First-principles data

double perovskite barium yttrium niobate, (110) face, 6.0 Å thick film / LAK (remark: doubtful: it includes the strain energy of another functional's geometry) / surface energy σ 1.38 J/m2
NiW [P4/mmm], (110) face, 5.6 Å thick film / PBE (remark: doubtful: it includes the strain energy of another functional's geometry) / surface energy σ 2.93 J/m2
Cu2MgO3 [Pmmn], (100) face, 4.0 Å thick film / MACE-MPA-0 (machine-learned potential) / surface energy σ 0.83 J/m2
ZrHfCN [R3m], (11-20) face, 4.9 Å thick film / PBEsol (remark: doubtful: it includes the strain energy of another functional's geometry) / surface energy σ 3.61 J/m2
LiBi [P4/mmm], (110) surface, 9.4 Å film / PET-MAD-S 1.6 (machine-learned potential) / surface energy σ 0.37 J/m2
MoWC [I-4m2], (100) face, 4.3 Å thick film / PBE / surface energy σ 2.19 J/m2
Zr2CN [R-3m], (11-20) face, 8.2 Å thick film / PET-OMAD-S (machine-learned potential) / surface energy σ 3.15 J/m2
AlGaInAs3 [Imm2], (100) face, 6.2 Å thick film / MACE-MPA-0 (machine-learned potential) / surface energy σ 0.54 J/m2